Compound; System; Functional; Remark; Equilibrium charge state with EF = E_VBM of Si0.5Ge0.5 [e]; Lowest-energy charge state with the Fermi level at the Si0.5Ge0.5 CBM [e]
germanium dangling bond with two Si back-bonds and one Ge back-bond near the SiO2/Si0.5Ge0.5(001) interface, Si0.5Ge0.5 relaxed; z = 0.9 Å into Si0.5Ge0.5, with z = 0 at interface 1; DFT-HSE06; "one site in one model; shallow levels aren't counted"; 0.00; -1
vacant Si site near the interface between a pseudomorphic Si0.5Ge0.5 layer and its Si(001) substrate; 0.7 Å from interface 1 on the Si0.5Ge0.5 side, at a site with 2 Ge and 2 Si nearest neighbours; DFT-r2SCAN; "one site in one model; shallow levels aren't counted"; 0.00; -2
interfacial Si dangling bond with two Si and one Ge neighbours at HfO2/SiO2 on Si0.5Ge0.5(001) coherently strained to Si; Si0.5Ge0.5 side, 0.6 Å from interface 1, i.e. the upper (001) face of Si0.5Ge0.5 meeting SiO2; DFT-HSE06; "one site in one model; shallow levels aren't counted"; 0.00; -1